DFT results

Calculations on Sr2TaMoO6 (space group Fm-3m) with r²SCAN+U yield a density ρ of 6.85 g/cm³. Calculations on cubic PdBiSb (space group P2₁3, cubic) with r2SCAN meta-GGA yield an interband part of Im ε(ω) at a photon energy of 3 eV of 14 and an interband part of Im ε(ω) at a photon energy of 5 eV of 4.6. With r2SCAN meta-GGA, we obtain for rhombohedral Cm₂SeF₄ (space group R-3m, rhombohedral) a shortest Cm–F bond length of 2.36 Å and a shortest Cm–Se bond length of 3.12 Å. With r2SCAN meta-GGA, we obtain for monoclinic ScTi₂Zn₂ (space group C2/m, monoclinic) a density of electronic states at εF of 0.47 per eV per atom. With HSE06 hybrid DFT, we obtain for triclinic Bi₂Se₄Cl₇ (space group P-1, triclinic) a calculated minimum vertical gap between the valence and conduction bands of 1.64 eV, a calculated band gap with SOC of 1.59 eV and a calculated minimum vertical band gap in the presence of SOC of 1.62 eV. Calculations on monoclinic MnTiV₄O₁₂ (space group C2, monoclinic) with r²SCAN+U yield an electron effective mass of 6.80 m_0. With r²SCAN+U shifted to the HSE06 gap, we obtain for monoclinic YBi₃Cr₄O₁₂ (space group Pm, monoclinic) a direct absorption onset at α = 1 μm⁻¹ of 4.04 eV, a calculated offset of the absorption onset above the band gap of 0.30 eV, a direct absorption onset at α = 10 μm⁻¹ of 4.21 eV, an optical absorption coefficient for vertical transitions at a wavelength of 589 nm of 0.00 per μm and an ideal PCE at 0.5 μm absorber thickness (direct transitions only) of 0.0 %. With r2SCAN meta-GGA, we obtain for Sr2Ag3Sn2 (space group C2/m) a reflectance (λ = 450 nm) of 53 %, a reflectance (λ = 550 nm) of 58 %, a reflectance (λ = 633 nm) of 57 % and a reflectance (λ = 650 nm) of 57 %. With r²SCAN+rVV10, we obtain for Sr8PdGa2 (space group C2/m) a mean atomic volume of 41.7 Å3/atom. Calculations on orthorhombic CaYCuTeS₂ (space group Cmcm, orthorhombic) with r2SCAN meta-GGA yield a band gap pressure coefficient of 17.6 meV/GPa, a calculated change in band gap per unit volumetric strain of -0.77 eV, a calculated direct-gap volume deformation potential aV of -0.77 eV and a bulk modulus of 44.0 GPa. Calculations on orthorhombic K₂BaInAs₂ (space group Pmc2₁, orthorhombic) with r²SCAN+rVV10 yield a L* (CIELAB colour) of 62, an a* coordinate in CIELAB color space of 0.00, a CIELAB yellow-blue coordinate b* of 0.00 and a chroma in the CIE L*a*b* colour space of 0.00. With r2SCAN meta-GGA, we obtain for Ag5Zn2Ga4 (space group C2/m) a density of electronic states at εF of 0.25 per eV per atom. With r2SCAN meta-GGA, we obtain for cubic TaWZn₄ (space group F-43m, cubic) an EFG Vzz (Ta) of 0.00 ×10²¹ V/m², an EFG Vzz (W) of 0.00 ×10²¹ V/m², an EFG Vzz (Zn) of 2.90 ×10²¹ V/m², a η of the EFG at Zn of 0.00, a magnitude of CQ(Zn) of 8.56 MHz and a maximum zinc nuclear quadrupole resonance (NQR) frequency of 2.57 MHz. Calculations on Y3ScSn2 (space group Ibam) with r2SCAN meta-GGA yield a NN Sc–Sn separation of 3.15 Å, a closest Y–Y contact distance of 3.17 Å and a NN Y–Sn separation of 3.18 Å. With r²SCAN+rVV10, we obtain for monoclinic Ba₂CaLaTe₄ (space group P2/m, monoclinic) a C46 of 14.9 GPa. With r2SCAN meta-GGA, we obtain for BaPt2Ge2 (space group Cmcm) a number of electrons in occupied 4p states per Ge atom of 3.0 and a normalized first moment of the occupied Ge 4p projected density of states about EF of -3.35 eV. Calculations on tetragonal Au₂Al₂Sn (space group I4/mmm, tetragonal) with r2SCAN meta-GGA yield an interband part of Im ε(ω) at a photon energy of 3 eV of 10 and an interband part of Im ε(ω) at a photon energy of 5 eV of 4.2. With r²SCAN+rVV10, we obtain for BiAuTe2 (space group R-3m) an enthalpy of formation of 0.01 eV atom⁻¹. Calculations on tetragonal Ca₂Ag₃GaSn₄ (space group P-4m2, tetragonal) with r2SCAN meta-GGA yield an interband ε2 averaged over 800–2500 nm of 22. With r2SCAN meta-GGA, we obtain for trigonal Tl₂IrF₆ (space group P-3m1, trigonal) an enthalpy of formation of -1.90 eV atom⁻¹. With r2SCAN meta-GGA, we obtain for KRaBiTeO6 (space group P4/nmm) an electron effective mass mn* (density of states) of 0.83 m_0, a 300 K effective density of conduction-band states NC of 1.9e+19 per cm³, an energy separation to the next conduction band of 0.00 eV, an effective mass (holes) of 0.73 m_0, a m*_DOS,h of 2.3 m_0 and an effective density of states in the valence band at 300 K of 8.6e+19 per cm³. Calculations on SrTe2F11 (space group Ibam) with r2SCAN meta-GGA yield a calculated direct-gap volume deformation potential aV of 2.22 eV, a slope of ln(magnetic moment) vs. ln(volume) of 0.08 and a bulk modulus of 34.3 GPa. Calculations on tetragonal Pd₄Zn₂GaSn (space group P4/mmm, tetragonal) with r2SCAN meta-GGA yield a NN Pd–Ga separation of 2.64 Å, a NN Pd–Zn separation of 2.64 Å and a NN Pd–Sn separation of 2.76 Å. Calculations on orthorhombic CrPdAs (space group Pnma, orthorhombic) with r2SCAN meta-GGA yield a NN Pd–As separation of 2.43 Å and a NN Cr–As separation of 2.61 Å.